Nb3K2RbO9 [P3m1, #156] was studied in v2-sregTM (remark: doubtful), where its directionally averaged hole effective mass (harmonic mean) equals 1.714 m_0.

Within LDA, Zn3Se2Te [P3m1, #156] is found to have a directionally averaged hole effective mass (harmonic mean) of 0.161 m_0.

AuCsH2 [R-3m, #166] was studied in TASK, where its directionally averaged hole effective mass (harmonic mean) equals 1.448 m_0.

Zn4CsP2As [P4/mmm, #123] was studied in r2SCAN, where its directionally averaged hole effective mass (harmonic mean) equals 0.334 m_0.

ordered Rb0.6Na0.2Li0.2I [Imm2, #44] was studied in PBEsol (remark: doubtful), where its directionally averaged hole effective mass (harmonic mean) equals 1.028 m_0.

Within r2SCAN, La3Sr3P3Te2Se [Cm, #8] is found to have a directionally averaged hole effective mass (harmonic mean) of 0.561 m_0, a Γ-point frequency of the computational cell's topmost phonon branch of 247.8 cm-1 and a ΔE_mix vs. R3m SrLaPSe and R3m SrLaPTe of 8.719 meV per atom.

Within rSCAN, K2CsBr3 [Immm, #71] is found to have a directionally averaged hole effective mass (harmonic mean) of 1.492 m_0.

Within MS0, NaSr2LaSe4 [P2/m] is found to have a directionally averaged hole effective mass (harmonic mean) of 0.739 m_0.

Within WC, ordered Hg0.25Zn0.75Te0.75S0.25 [Cm, #8] is found to have a directionally averaged hole effective mass (harmonic mean) of 0.207 m_0 and a ΔE_mix vs. Cm HgZn3S4 and Cm HgZn3Te4 of 40.16 meV per atom.

Within SCAN+rVV10, MgBe2HgTe4 [P-42m] is found to have a directionally averaged hole effective mass (harmonic mean) of 0.225 m_0.

Within BLYP, SrCaC2O6 [R-3] is found to have a directionally averaged hole effective mass (harmonic mean) of 2.840 m_0.

Al2MgTe4 [R-3m, #166] was studied in r2SCAN+D3(BJ), where its directionally averaged hole effective mass (harmonic mean) equals 1.432 m_0.

InAl3P2SbAs [Cm] was studied in AM05, where its directionally averaged hole effective mass (harmonic mean) equals 0.406 m_0 and its Γ-point frequency of the computational cell's topmost phonon branch equals 386.4 cm-1.

Within r2SCAN, ordered Mg0.5Cd0.25Zn0.25Te [P3m1, #156] is found to have a directionally averaged hole effective mass (harmonic mean) of 0.375 m_0.

Al3BP3N [Pmm2, #25] was studied in LDA (remark: doubtful), where its directionally averaged hole effective mass (harmonic mean) equals 0.522 m_0.

Within r2SCAN, ZnLi2Cl2Br2 [Cmmm, #65] (remark: doubtful) is found to have a directionally averaged hole effective mass (harmonic mean) of 0.869 m_0.